formula, space group, case, functional, remark, result
Pd6 Sc1 Zr1, "P4/mmm, tetragonal", -, DFT (LDA), doubtful, DOS near E_F (about ±0.4 eV) 0.374 states/eV per atom
Au1 Ba1 Ga1 Zn2, "I4mm, tetragonal", "substitutional Ca impurity at the Ba site, 1 in 5", DFT-HSE06, -, DOS near E_F (about ±0.4 eV) 0.393 states/eV per atom
AlB2-type scandium diboride, "P6/mmm, hexagonal", "substitutional Pb impurity at the Sc site, 1 in 8", DFT (LDA), -, DOS near E_F (about ±0.4 eV) 0.319 states/eV per atom
ordered BaPt2As0.5P0.5, "F222, orthorhombic", -, r2SCAN+D3(BJ), -, DOS near E_F (about ±0.4 eV) 0.341 states/eV per atom; energy relative to the composition-weighted average of BaPt2P and BaPt2As in their I41/amd forms -9.027 meV atom⁻¹
HfSe3 (hafnium triselenide), "P2_1/m, monoclinic", -, r2SCAN+rVV10, -, DOS near E_F (about ±0.4 eV) 0.049 states/eV per atom
Pd6 Zn1 Zr1, "P4/mmm, tetragonal", -, optPBE-vdW, -, DOS near E_F (about ±0.4 eV) 0.623 states/eV per atom
As2 Hf1 Ni7, "I4/mmm, tetragonal", -, DFT-r2SCAN, -, DOS near E_F (about ±0.4 eV) 0.453 states/eV per atom
Au1 Cu1 Mg4, "I422, tetragonal", "neutral Au-site vacancy, 48-atom cell", SOGGA, -, DOS near E_F (about ±0.4 eV) 0.374 states/eV per atom
Ge3 Mg1 Rh4 Sr2, "P-4m2, tetragonal", -, DFT-PBEsol, -, DOS near E_F (about ±0.4 eV) 0.428 states/eV per atom
Fe3 W1, "Pm-3m, cubic", -, DFT-r2SCAN, -, DOS near E_F (about ±0.4 eV) 0.693 states/eV per atom; degree of spin polarisation around E_F -51.78 %; highest spin moment of any atom 1.698 μ_B
Mo3 Si4, "I4/mmm, tetragonal", "neutral Mo-site vacancy (14-fold site), 35-atom cell", DFT-PBEsol, -, DOS near E_F (about ±0.4 eV) 0.294 states/eV per atom
Ba5In2Sn, Fmmm, "Si substituting for Sn, 1 in 4", DFT-PBEsol, -, DOS near E_F (about ±0.4 eV) 1.057 states/eV per atom
ordered NbMoS3.5Se0.5, "P3m1, trigonal", "neutral S-site vacancy (site 6 of 7), 36-atom cell", TM, -, DOS near E_F (about ±0.4 eV) 0.448 states/eV per atom
Al1 Mg1 Pt2, "I4/mmm, tetragonal", -, TASK, -, DOS near E_F (about ±0.4 eV) 0.260 states/eV per atom
ordered Zr0.5Ti0.5NbNi2Si4, "I4mm, tetragonal", -, DFT-r2SCAN, -, DOS near E_F (about ±0.4 eV) 0.601 states/eV per atom; energy relative to the composition-weighted average of TiNbNi2Si4 and ZrNbNi2Si4 in their P4mm forms 12.67 meV atom⁻¹
Al2 Au1 Ti3, "P4/mmm, tetragonal", -, rSCAN, -, DOS near E_F (about ±0.4 eV) 0.842 states/eV per atom
MgRh2PdB, P2/m, -, DFT-r2SCAN, -, DOS near E_F (about ±0.4 eV) 0.737 states/eV per atom
Ca1 Ge2 Pt1 Zn1, "I-4m2, tetragonal", "substitutional Cd impurity at the Ca site, 1 in 5", r2SCAN+SOC, -, DOS near E_F (about ±0.4 eV) 0.314 states/eV per atom
Ni7 Pd3, "P-6m2, hexagonal", "substitutional Zn impurity at the Ni site (site 4 of 4), 14.3% Zn", BEEF-vdW, -, DOS near E_F (about ±0.4 eV) 1.384 states/eV per atom; degree of spin polarisation around E_F -52.96 %; total magnetization of the cell 3.795 μ_B; highest spin moment of any atom 0.750 μ_B
B3 C1 Fe1 Mn3, "Pm, monoclinic", -, r2SCAN+rVV10, -, DOS near E_F (about ±0.4 eV) 0.371 states/eV per atom; degree of spin polarisation around E_F 5.18 %; highest spin moment of any atom 2.723 μ_B
Pt6AuGa, P4/mmm, "Ag substituting for Au, 1 in 4", r2SCAN+SOC, -, DOS near E_F (about ±0.4 eV) 0.808 states/eV per atom
Au1 Bi2 Zr6, "P31m, trigonal", "substitutional Sc impurity at the Zr site (11-fold site), 1 in 18", WC, -, DOS near E_F (about ±0.4 eV) 0.808 states/eV per atom
Ge1 Hf2, "I4/mcm, tetragonal", "substitutional Au impurity at the Ge site, 1 in 8", WC, -, DOS near E_F (about ±0.4 eV) 0.622 states/eV per atom
Cr1 Mo4, "I4/m, tetragonal", -, DFT-HSE06, -, DOS near E_F (about ±0.4 eV) 0.482 states/eV per atom
Al3 Co2 Pd1 Zr3, "P31m, trigonal", "neutral Pd-on-Al antisite defect, 27-atom cell", DFT-r2SCAN, -, DOS near E_F (about ±0.4 eV) 0.631 states/eV per atom
Ba1 Ni4 O8, "R-3m, rhombohedral", "substitutional W impurity at the Ni site (site 1 of 2), 25% W", r2SCAN+rVV10, "doubtful: the average over energy may be far from the value at the Fermi level itself, and can even change the other way", DOS near E_F (about ±0.4 eV) 0.235 states/eV per atom; degree of spin polarisation around E_F 97.81 %
Au4 Pd1 Sr1, "P-6m2, hexagonal", "substitutional Hf impurity at the Sr site, 1 in 6", SG4, -, DOS near E_F (about ±0.4 eV) 0.381 states/eV per atom
Ir1 Si15 Y8, "P-6m2, hexagonal", -, optB88-vdW, -, DOS near E_F (about ±0.4 eV) 0.404 states/eV per atom
S3 Sc2 Zr1, "P6_3/mmc, hexagonal", "substitutional Mo impurity at the Zr site, 1 in 6", DFT-HSE06, -, DOS near E_F (about ±0.4 eV) 0.349 states/eV per atom
Ag2 In1, "P-6m2, hexagonal", "neutral In-site vacancy (site 3 of 3), 48-atom cell", DFT-HSE06, doubtful, DOS near E_F (about ±0.4 eV) 0.216 states/eV per atom
Mo2 Nb1 Re1 S8, "Pmm2, orthorhombic", -, rVV10, -, DOS near E_F (about ±0.4 eV) 0.435 states/eV per atom
Al5 Ni4 Ru1, "P4/mmm, tetragonal", "substitutional Ga impurity at the Al site (site 3 of 3), 1 in 20", DFT-PBEsol, -, DOS near E_F (about ±0.4 eV) 0.452 states/eV per atom